First-principles data

formula; space group; system; method; remark; result
RhRuBa2Ge2; No. 115; -; r²SCAN; doubtful: it relaxed to a cell whose proportions differ from the given one's by over 8%; "density of states within about 0.2 eV of the Fermi level 0.820 states/eV per atom; shear modulus (Hill average) 15.44 GPa; Young's modulus (Hill average) 37.21 GPa; elastic constant C11 102.2 GPa; elastic constant C12 28.24 GPa; elastic constant C13 8.42 GPa"
Zr2AuAg; Pmm2; on the lattice of Zr2AuZn; r²SCAN; -; "density of states within about 0.2 eV of the Fermi level 1.021 states/eV per atom; mean Fermi velocity 3.248 10⁵ m/s; Drude plasma energy (mean over directions) 4.763 eV; resistivity times mean free path, ρλ (mean over directions) 9.712 10⁻¹⁶ Ω m²"
Cu4Sc3Y; No. 123; at the lattice parameters of YSc3Pd4; HSE06; -; density of states within about 0.2 eV of the Fermi level 0.550 states/eV per atom
BaSbSi; No. 187; -; vdW-DF3-opt2; -; "density of states within about 0.2 eV of the Fermi level 0.560 states/eV per atom; mean Fermi velocity 6.028 10⁵ m/s"
VTiHf2N; No. 123; -; rev-vdW-DF2; -; density of states within about 0.2 eV of the Fermi level 0.874 states/eV per atom
GaZnScHf; No. 216; -; MS-B86bl; -; "density of states within about 0.2 eV of the Fermi level 0.467 states/eV per atom; mean Fermi velocity 3.433 10⁵ m/s"
Ti3Mo3Ge2Si; P-62m; +2% uniaxial strain along [0001], other dimensions held; mBEEF; -; "density of states within about 0.2 eV of the Fermi level 0.821 states/eV per atom; energy relative to the unstrained cell 4.273 meV/atom; uniaxial stress, positive in tension 4.723 GPa"
Cu2Ru3Mo; No. 123; at the lattice parameters of MoPt3Cu2; LAK; -; density of states within about 0.2 eV of the Fermi level 1.434 states/eV per atom
AlZnY2; No. 225; -; HSEsol; -; "density of states within about 0.2 eV of the Fermi level 0.421 states/eV per atom; mean Fermi velocity 5.167 10⁵ m/s"
CuPd2Ti; No. 139; at the lattice parameters of HfPd2Cu; WC; -; "density of states within about 0.2 eV of the Fermi level 0.526 states/eV per atom; mean Fermi velocity 3.798 10⁵ m/s"
AuAgNa2Se2; No. 187; at the lattice parameters of Na2AgAuTe2; PBEsol; -; density of states within about 0.2 eV of the Fermi level 0.053 states/eV per atom
LuPd2Sn; Fm-3m; +0.75% shear strain between [001] and [110]; PBEsol; -; "density of states within about 0.2 eV of the Fermi level 0.436 states/eV per atom; mean Fermi velocity 5.703 10⁵ m/s; Drude plasma energy (mean over directions) 4.752 eV; resistivity times mean free path, ρλ (mean over directions) 13.68 10⁻¹⁶ Ω m²; energy relative to the unstrained cell 0.145 meV/atom; shear stress 0.335 GPa"